Compound, Symmetry, Case, Theory, Result
4H-SiC, P63mc, "Cl on C's site next to Sc on Si's site, 4H polytype, charge -1, spin 1/2, on the hexagonal site of C and the quasi-cubic site of Si, about C1 symmetry, nucleus: C with 4 Si at 1.88 to 1.89 Å, 4.38 Å from the atom with the most spin", HSE, isotropic ¹³C hyperfine coupling constant 23.7 MHz; axial component b of the carbon-13 hyperfine tensor (A∥ = a + 2b) 1.41 MHz; net unpaired spin inside the atomic Voronoi polyhedron 0.015 electrons; Ns↑ − Ns↓ in the atom's PAW sphere 0.003 electrons; integrated p spin density inside the atomic PAW sphere 0.007 electrons
cubic diamond (C), -, "carbon–silicon defect pair (C_i–Si_C), charge +1, spin 1/2, about Cs symmetry, nucleus: C with 3 C at 1.30 to 1.40 Å, part of the defect, 1.3 Å from the atom with the most spin", DD-PBE0 on HSE06 geometries, isotropic ¹³C hyperfine coupling constant -19.0 MHz; axial component b of the carbon-13 hyperfine tensor (A∥ = a + 2b) -2.17 MHz; net unpaired spin inside the atomic Voronoi polyhedron 0.007 electrons